## LuBiSe<sub>2</sub>(01-18) surface [R-3m, no. 166]
r2SCAN+rVV10 results
remark: perhaps lowered by a distortion
surface energy σ: 0.4 J m⁻²

## RuN<sub>3</sub>F<sub>2</sub>(100) surface [C2/m, no. 12]
r2SCAN+rVV10 results
surface energy σ: 0.1 J m⁻²

## K<sub>5</sub>CuO<sub>2</sub>(O<sub>2</sub>) [Cccm, no. 66], (150) surface plane
r2SCAN+U results
surface energy σ: 0.3 J m⁻²

## Sr<sub>4</sub>Ta<sub>3</sub>VO<sub>12</sub>(100) surface [Im-3m, no. 229]
DFT (r2SCAN) results
surface energy σ: 1.3 J m⁻²

## MgAl<sub>2</sub>Te<sub>4</sub>(114) surface [I-42m, no. 121]
r2SCAN+rVV10 results
remark: perhaps lowered by a distortion
surface energy σ: 0.5 J m⁻²

## RuSi<sub>3</sub>B<sub>4</sub>C<sub>3</sub>(01-11) surface [P3m1, no. 156]
DFT (r2SCAN) results
surface energy σ: 2.5 J m⁻²

## CdZnGe<sub>2</sub>As<sub>4</sub>(121) surface [I-4, no. 82]
DFT (r2SCAN) results
surface energy σ: 0.7 J m⁻²

## Li<sub>5</sub>BaYCdBiSb<sub>3</sub>(0001) surface [P3m1, no. 156]
DFT (r2SCAN) results
surface energy σ: 0.4 J m⁻²

## LuCu6Ta7O22 [R-3], (11-20) surface
DFT (r2SCAN) results
surface energy σ: 1.0 J m⁻²

## CuPtO<sub>2</sub>(111) surface [Pmna, no. 53]
r2SCAN+rVV10 results
surface energy σ: 1.5 J m⁻²

## CuAl<sub>3</sub>SiAs<sub>4</sub>Se(01-2) surface [P1, no. 1]
DFT (r2SCAN) results
surface energy σ: 0.7 J m⁻²

## Cu3GeS4 [P-43m], (210) surface
r2SCAN+rVV10 results
surface energy σ: 0.5 J m⁻²

## MnBe<sub>3</sub>(11-20) surface [P6<sub>3</sub>/mmc, no. 194]
DFT (r2SCAN) results
surface energy σ: 2.4 J m⁻²

## Ac4InTe3 [Pm-3m], (310) surface
r2SCAN+rVV10 results
surface energy σ: 0.8 J m⁻²

## MnNi4Be3 [P4/mmm], (104) surface
DFT (r2SCAN) results
surface energy σ: 2.4 J m⁻²

## Cu<sub>4</sub>Ge<sub>11</sub>Te<sub>13</sub>(203) surface [Cm, no. 8]
DFT (r2SCAN) results
remark: perhaps lowered by a distortion
surface energy σ: 0.2 J m⁻²

## TaW2GeSi5 [I4mm], (001) surface
DFT (r2SCAN) results
surface energy σ: 1.8 J m⁻²

## C<sub>10</sub>H<sub>17</sub>(-211) surface [P-1, no. 2]
r2SCAN+rVV10 results
surface energy σ: 0.1 J m⁻²

## NaCuO<sub>2</sub>(001) surface [Amm2, no. 38]
r2SCAN+U results
remark: may be polar
surface energy σ: 0.5 J m⁻²

## AgTe<sub>7</sub>(10-1) surface [C2, no. 5]
r2SCAN+rVV10 results
remark: may be polar
surface energy σ: 0.3 J m⁻²

## Ta<sub>2</sub>BeB<sub>2</sub>(310) surface [P4/mbm, no. 127]
DFT (r2SCAN) results
surface energy σ: 2.7 J m⁻²

## BaPt<sub>3</sub>Zn<sub>2</sub>(010) surface [Cmcm, no. 63]
r2SCAN+rVV10 results
surface energy σ: 1.2 J m⁻²

## CdHfN<sub>2</sub>(10-17) surface [R-3m, no. 166]
DFT (r2SCAN) results
surface energy σ: 1.3 J m⁻²

## Al<sub>4</sub>C<sub>2</sub>SeS(100) surface [I-4, no. 82]
DFT (r2SCAN) results
surface energy σ: 1.9 J m⁻²

## Pd5Au2O8 [P21/c], (100) surface
DFT (PBEsol) results
surface energy σ: 1.1 J m⁻²

## PtSiS3 [C2/m], (10-1) surface
r2SCAN+rVV10 results
surface energy σ: 0.2 J m⁻²

## AlSb [P42/mnm], (201) surface
r2SCAN+rVV10 results
surface energy σ: 0.7 J m⁻²

## Hf<sub>2</sub>SiAsTe<sub>2</sub>(001) surface [P-4m2, no. 115]
DFT (r2SCAN) results
surface energy σ: 0.1 J m⁻²

## cristobalite-like GeSe<sub>2</sub>(100) surface [I-42d, no. 122]
r2SCAN+rVV10 results
surface energy σ: 0.5 J m⁻²

## Sn5As2Te2 [P-3m1], (0001) surface
r2SCAN+rVV10 results
surface energy σ: 0.5 J m⁻²

## half-Heusler ScPdBi(100) surface
DFT (r2SCAN) results
surface energy σ: 1.1 J m⁻²

## CdSbAs(010) surface [I2<sub>1</sub>2<sub>1</sub>2<sub>1</sub>, no. 24]
DFT (r2SCAN) results
surface energy σ: 0.5 J m⁻²